DFT results

| Compound | Symmetry | Theory | Result |
|---|---|---|---|
| Y$_{3}$Bi | No. 86 | r2SCAN+rVV10 | net moment 0.00 μB per atom |
| ordered Cs$_{0.5}$Rb$_{1.5}$CrO$_{4}$ | No. 164 | r2SCAN meta-GGA | quadrupole coupling size (Cr) 1.80 MHz; highest NQR line (Cr) 0.899 MHz |
| Ag5OF4 | I4/m | r2SCAN meta-GGA | resistivity times mean free path along worst axis 140 ×10⁻¹⁶ Ω m²; spin polarisation of current -98 % |
| Bi2 Ce1 Se6 Tl3 | C2/m | HSE06 hybrid DFT | calculated band gap 1.28 eV |
| Fe1 Ni2 O6 Sn1 | R3 | r2SCAN+U | states at the Fermi level 0.19 per eV per atom |
| Ca$_{2}$NiGe | No. 160 | r2SCAN+rVV10 | mean Bader basin volume (Ca) 26.4 Å³; mean Bader basin volume (Ni) 23.9 Å³; mean Bader basin volume (Ge) 30.8 Å³ |
| Mo2RuSi | Immm | r2SCAN meta-GGA | unscreened plasma energy of free electrons 5.77 eV; least unscreened plasma energy over polarisations 3.81 eV; lowest plasmon 23.66 eV; sunlight absorbed by an opaque piece 41 %; daylight through a 10 nm film 14 %; width of hyperbolic range 0.00 eV |
| Zr$_{2}$Pd$_{3}$Au$_{3}$ | No. 155 | r2SCAN meta-GGA | mean interband ε2 from 800 to 2500 nm 6.0 |
| K$_{3}$Sc$_{3}$ZrS$_{8}$ | No. 166 | r2SCAN meta-GGA | electrons per atom (filled shells, K 3p) 6.0; band centre from the valence band top (filled shells, K 3p) -13.25 eV; electrons per atom (filled shells, Sc 3d) 1.6; electrons per atom (filled shells, Zr 4d) 2.5; electrons per atom (filled shells, S 3p) 4.9; band centre from the valence band top (filled shells, S 3p) -1.93 eV |
| SrCuMg(PO$_{4}$)$_{2}$ | No. 2 | HSE06 hybrid DFT | sizes of the largest moments within atomic spheres (Cu) 0.77 μB |
| MnRhIrAl | No. 216 | r2SCAN meta-GGA | states at the Fermi level per eV per atom of its element (Mn 3d) 0.34; states at the Fermi level per eV per atom of its element (Rh 4d) 0.60; states at the Fermi level per eV per atom of its element (Ir 5d) 0.60; states at the Fermi level per eV per atom of its element (Al 3p) 0.12 |
| Zn$_{2}$Al$_{7}$ | No. 162 | r2SCAN meta-GGA | electrons per atom (filled shells, Zn 3d) 9.9; band centre from the Fermi level (filled shells, Zn 3d) -7.94 eV; electrons per atom (filled shells, Al 3p) 2.3; band centre from the Fermi level (filled shells, Al 3p) -4.53 eV |